DFT results

formula	space group	system	functional	remark	result
an extra Ag atom in amorphous SiOCN with 11% H	-	Fermi level at mid-gap	PBEsol on r2SCAN geometries	not checked against measurements; the glass is a bond-switching model	most stable charge state 1 e
aqueous SiF₃-OSi(OH)F₂ + HF + H₃O⁺ reaction (Si–O cleavage, SiO₂ cluster model)	-	explicit solvation by 3 extra waters, 1 molar etchant in preassociated form, associative channel	ωB97M-V/SMD//B3LYP-D4	this method missed its lab check	Gibbs energy of the fourth transition state relative to the separated reactants (Si-O breaks, 25 °C) 29.8 kJ/mol; Gibbs energy of the product complex relative to the separated reactants (25 °C) 24.7 kJ/mol
cubic Ni3 Si1	Pm3̄m, cubic	one Br atom captured by the Si monovacancy, bromine absorbed from gaseous Br₂ at a site bordered by 12 Ni, counting the cost of creating the vacancy by moving one Si to its elemental phase	PBEsol on rescaled r2SCAN geometries	not checked against measurements	solution energy (without zero-point energy) 4.57 eV; solution energy (with zero-point energy from r2SCAN) 4.59 eV
amorphous In-Ga-Zn oxide (In:Ga:Zn = 2:3:1)	-	O atom (bonded to 1 In and 2 Ga at 1.82 to 2.27 Å), defect-free, quenched sample 6	HSE06 on r2SCAN geometries	such values missed their lab check; a learned potential made the glass	quadrupole coupling C_Q of ¹⁷O -4.34 MHz